Computed values

Q: What does r²SCAN+rVV10 give for a top Hf atom (originally bonded to 6 F) carrying 1 hfac (the surface has 1 F fewer) on HfF4(100) (1.52 nm² cell)?
A: The Bader partial charge on the hafnium atom is 2.90 e, the total Bader charge of the ligands is -0.62 e, the outward displacement of the Hf atom is 0.02 Å, the shortest Hf-surface bond distance, d_min is 2.03 Å and the number of remaining Hf–surface bonds is 5.

Q: What does r²SCAN+rVV10 give for a top Hf atom (originally bonded to 4 O and 3 Cl) carrying 3 OCH3 (the surface has 3 Cl fewer) on chlorinated (-111) facet of m-HfO2 carrying 9.2 Cl per square nanometre (simulation cell with a 1.31 nm² cross-section parallel to the surface) (remark: includes the strain of a crowded layer)?
A: The Bader partial charge on the hafnium atom is 2.60 e, the total Bader charge of the ligands is -1.95 e, the outward displacement of the Hf atom is 2.62 Å, the shortest Hf-surface bond distance, d_min is 2.21 Å and the number of remaining Hf–surface bonds is 1.